Simulation summary

Within r2SCAN, Pt7 Sn2 Tm1 (I4/mmm, No. 139) is found to have a bulk modulus of 176 GPa. Within r2SCAN+rVV10, a (210)-oriented Bi1 Nb1 O6 Ti1 surface (Pna2$_1$, No. 33) is found to have a surface energy of 0.9 J/m2.